r2SCAN predicts that Al₃CoNi₂Ru₂ (space group R3m) has a DOS near EF (about ±0.4 eV) of 0.608 states/eV per atom, a degree of spin polarisation around EF of -49.44 % and a maximum spin magnetic moment on a single atom of 1.991 μ_B.